crystal & space group & case & theory & remark & result \\
\hline
Al$_3$Cu$_{12}$Ti & Fmm2 & uniaxially strained by -0.5% along [100] & DFT (PBEsol) & - & density of states within about 0.4 eV of the Fermi level 0.314 states/eV per atom; energy relative to the unstrained cell 0.260 meV/atom; uniaxial stress, positive in tension -1.195 GPa \\
Co5GaC2 & Immm & -0.5% biaxial strain in the (001) plane & DFT (r2SCAN) & doubtful: it relaxed to a cell whose proportions differ from the given one's by over 8% & density of states within about 0.4 eV of the Fermi level 0.590 states/eV per atom; largest spin moment on one atom 1.781 μB; energy relative to the unstrained cell 0.505 meV/atom; mean in-plane stress, positive in tension -1.525 GPa \\
CoFeV$_{10}$ & I4/mmm & cell parameters taken from Nb$_{10}$FeCo & DFT (PBEsol) & doubtful & density of states within about 0.4 eV of the Fermi level 1.575 states/eV per atom; spin polarisation near the Fermi level -5.18 %; largest spin moment on one atom 2.300 μB \\
AlGaNAs & Pmm2 & Pmm2 order with 67% unlike pairs & HSEsol & - & density of states within about 0.4 eV of the Fermi level 0.073 states/eV per atom \\
Ag$_2$As$_2$CuFeO$_8$ & P$\bar{4}$ & - & OFR2 & - & density of states within about 0.4 eV of the Fermi level 0.193 states/eV per atom; spin polarisation near the Fermi level -78.01 %; largest spin moment on one atom 3.628 μB \\
NiPt$_2$Zn & Pmmm & nonmagnetic calculation & DFT (r2SCAN) & - & density of states within about 0.4 eV of the Fermi level 1.193 states/eV per atom; energy relative to the ferromagnetic start 177.6 meV per Ni atom \\
HfSe$_2$Te$_6$TiV$_2$ & P1 & - & r2SCAN+D3(BJ)-ATM & - & density of states within about 0.4 eV of the Fermi level 0.484 states/eV per atom; spin polarisation near the Fermi level 53.38 %; largest spin moment on one atom 1.740 μB \\
Al$_6$Mn$_5$ & Immm & - & DFT (LDA) & - & density of states within about 0.4 eV of the Fermi level 0.690 states/eV per atom; spin polarisation near the Fermi level -45.28 %; largest spin moment on one atom 2.790 μB \\
La3Y3Pd8 & R3 & - & TASK & - & density of states within about 0.4 eV of the Fermi level 0.478 states/eV per atom \\
Fe$_2$Pd$_3$ & Cmcm & moments alternating up-down-up-down & hybrid DFT (HSE06) & - & density of states within about 0.4 eV of the Fermi level 0.313 states/eV per atom; largest spin moment on one atom 3.477 μB; energy relative to the parallel start 85.23 meV per Fe atom \\
Mn$_5$S$_6$ & P$\bar{3}$1c & - & DFT (r2SCAN) & not the ground state & density of states within about 0.4 eV of the Fermi level 0.385 states/eV per atom; spin polarisation near the Fermi level 93.91 %; largest spin moment on one atom 4.336 μB \\
C$_3$GeSi$_7$Sn & Cm & under biaxial strain of -4.5% in the (001) plane & hybrid DFT (HSE06) & - & density of states within about 0.4 eV of the Fermi level 0.119 states/eV per atom \\
AsB$_3$Ga$_5$N$_7$ & P3m1 & - & DFT (r2SCAN) & - & density of states within about 0.4 eV of the Fermi level 0.073 states/eV per atom \\
GeNb$_2$P$_7$Ta$_2$ & P1 & - & hybrid DFT (HSE06) & - & density of states within about 0.4 eV of the Fermi level 0.239 states/eV per atom \\
AlNb$_2$W$_{12}$ & I4/m & - & hybrid DFT (HSE06) & - & density of states within about 0.4 eV of the Fermi level 0.479 states/eV per atom \\
Cu2SnSiP4 & Ama2 & - & DFT (LDA) & doubtful: the average over energy may be far from the value at the Fermi level itself, and can even change the other way & density of states within about 0.4 eV of the Fermi level 0.336 states/eV per atom \\